| Formula | Symmetry | System | observed | Theory | Remark | Work function [eV] |
|---|---|---|---|---|---|---|
| Al$_2$RhRu | P4/mmm, #123 | (110) surface plane, t$_{film}$ = 4.2 Å | - | BLYP | - | 4.39 |
| tetragonal tungsten disilicide | - | (110) surface plane, t$_{film}$ = 9.0 Å | WSi2 (I4/mmm): work function 4.7 eV (300 K) | optB88-vdW | - | 4.52 |
| TiMo3CN | Imm2 | (100) surface, 8.5 Å film | - | LDA | - | 4.30 |
| δ′-Ti2N | I41/amd | (110) surface, 4.4 Å film | - | PBE | - | 3.25 |
| GdPt3 | Pm-3m | (111) surface, 9.4 Å film | - | PBEsol | - | 4.29 |
| calcium | - | thin (110)-oriented layer, thickness ~10 Å, La replacing the outermost Ca atoms | - | PBEsol | - | 2.75 |
| SnIn | C2/m, #12 | (010) surface plane, t$_{film}$ = 4.9 Å | - | PBEsol | - | 4.19 |
| ordered Ta$_{0.5}$Nb$_{0.5}$C | P$\bar{6}$m2, #187 | (11$\bar{2}$0) surface plane, t$_{film}$ = 5.5 Å | - | PBEsol | - | 3.95 |
| GeBi$_2$Se$_2$Te$_2$ | - | neutral bismuth vacancy (next to 3 Se and 3 Te) in a sheet, 28-atom supercell | - | PBE | doubtful | 5.31 |
| AgW$_2$ | P$\bar{3}$m1, #164 | (11$\bar{2}$0) surface plane, t$_{film}$ = 6.9 Å | - | LDA | - | 4.92 |
| Al$_5$N$_3$As$_2$ | I$\bar{4}$m2, #119 | (100) surface plane, t$_{film}$ = 5.3 Å | - | PBE | - | 4.13 |
| NiCoSi$_4$ | C2/m, #12 | (100) surface plane, t$_{film}$ = 18.6 Å | - | optB88-vdW | - | 4.97 |
| ordered In$_{0.75}$Ga$_{0.25}$Se$_{0.75}$S$_{0.25}$ | - | indium-site lead (next to 1 In and 3 Se) in a sheet, 16.7% Pb-doped | - | PBE | doubtful | 4.54 |
| A-cerium sesquioxide | - | (0001) surface plane, t$_{film}$ = 17.8 Å | Ce2O3 (phase not stated): work function 3.21 eV (1700 K, effective work function, thermionic emission) | PBEsol | - | 2.61 |
| AlMnY | - | thin (100)-oriented layer, thickness t ≈ 10 Å (ordered-cell indices) | - | r2SCAN | doubtful | 3.65 |
| ordered Sc$_{0.25}$In$_{0.5}$Ga$_{0.25}$N | R$\bar{3}$m, #166 | (11$\bar{2}$0) surface plane, t$_{film}$ = 4.8 Å | - | r2SCAN | - | 4.34 |
| FeB-type zirconium monosilicide | - | (100) surface plane, t$_{film}$ = 3.5 Å | - | PBEsol | - | 3.11 |
| BiGaNi$_2$ | Pmn2$_1$, #31 | (100) surface plane, t$_{film}$ = 8.1 Å | - | PBE | - | 4.33 |
| WGeSi | - | thin (001)-oriented layer, approximately 12 Å in thickness, {110}-oriented with respect to the parent tetragonal axes | - | PBEsol | - | 4.43 |
| FeZnTe$_2$ | P$\bar{3}$m1, #164 | (11$\bar{2}$0) surface plane, t$_{film}$ = 6.3 Å | - | PBEsol | doubtful | 4.57 |
| ordered Zr$_{0.5}$Ti$_{0.5}$Si | Pmn2$_1$, #31 | (100) surface plane, t$_{film}$ = 3.7 Å | - | PBE | - | 4.01 |
| Cu$_2$MoTi | Pmn2$_1$, #31 | (100) surface plane, t$_{film}$ = 4.4 Å | - | PBE | doubtful | 4.32 |
| corundum-type titanium sesquioxide | - | (0001) surface plane, t$_{film}$ = 7.0 Å | Ti2O3 (R-3c): work function 3.9 eV (single crystal, (10-12) face, UHV cleaved) | PBE | - | 3.18 |
| MoWN | I$\bar{4}$m2, #119 | (100) surface plane, t$_{film}$ = 4.2 Å | - | PBE | - | 4.02 |
| hexagonal close-packed palladium | - | (10$\bar{1}$0) surface plane, t$_{film}$ = 14.1 Å | Pd (Fm-3m): work function 4.98 eV | r2SCAN | - | 5.20 |
| molybdenum | - | thin (110)-oriented layer, ~9 Å thick | - | PBE | - | 4.60 |
| AuNiSn | I4/mmm | (001) surface, 18.8 Å film | - | PBEsol | - | 4.55 |
| B19 TiPt | Pmma | (100) surface, 13.7 Å film | - | PBEsol | - | 4.16 |
| sodium thallide | - | thin (110)-oriented layer, thickness ~8 Å, La replacing the outermost Na atoms | - | PBE | - | 3.17 |
| NbSiC$_2$ | P6$_3$mc, #186 | (10$\bar{1}$0) surface plane, t$_{film}$ = 8.3 Å | - | LDA | - | 4.96 |
| AgAuCuSn | P3m1 | (11-20) surface, 4.2 Å film | - | r2SCAN | - | 4.37 |
| Sn$_2$TaS$_3$Se$_3$ | - | atomically thin sheet | - | PBEsol | doubtful | 5.48 |